Simulation summary

monoclinic Cu3 Pd2 [No. 12], Li_Pd center, 1/12 substitution; hybrid DFT (HSE06); electronic density of states near the Fermi level (within about 0.4 eV) 0.229 states/eV per atom
monoclinic Hf1 O6 Pt1 Sr2 [No. 12]; DD-RSH-CAM; calculated largest spacing between adjacent energy levels near the Fermi level 4.759 eV; calculated HOMO-LUMO gap 4.759 eV
Ga5AlP4As2 [Cm]; DFT (LDA) (remark: doubtful: it includes the strain energy of another functional's geometry); formation energy -0.39 eV/atom
tetragonal Ga1 Ni1 Sc2 [No. 123], V_Ga^0 center, 32-atom simulation cell, with respect to the elemental phases; DFT (LDA) (remark: doubtful: it includes the strain energy of another functional's geometry); formation energy 2.06 eV
orthorhombic Pd3 Pt1 Si4 Sr2 [No. 21]; DFT-PBEsol; electronic density of states near the Fermi level (within about 0.4 eV) 0.476 states/eV per atom
monoclinic C3 Ge6 Si5 [No. 8], V_Si^0 center (site 5 of 5), 28-atom simulation cell, with respect to the elemental phases; hybrid DFT (HSE06) (remark: doubtful: it includes the strain energy of another functional's geometry); formation energy 2.13 eV
(0 1 0) orthorhombic Sc6 Si1 Zn5 surface [No. 65], d_slab = 7.0 Å; DFT-PBEsol; calculated band-gap energy 0.00 eV
H3Fe2O3Cl [R-3m], Co substituting for Fe (4-fold site), 1 in 8; DFT-PBEsol; substitution energy 0.30 eV
(11-20) trigonal Ba1 Pt1 Sr1 surface [No. 156], d_slab = 11.0 Å; HSE03; work function 2.44 eV
(10-10) trigonal Al1 Ge1 O3 surface [No. 162], d_slab = 12.6 Å; hybrid DFT (HSE06); surface energy 1.36 J m-2
(1 1 0) orthorhombic Ni1 Pt3 surface [No. 47], d_slab = 8.8 Å; hybrid DFT (HSE06) (remark: doubtful: it includes the strain energy of another functional's geometry); surface energy 1.41 J m-2
γ-InSe [No. 160], Al_Se center (site 2 of 2), 1/14 substitution; r²SCAN+D3(BJ) (remark: doubtful); substitution energy 3.67 eV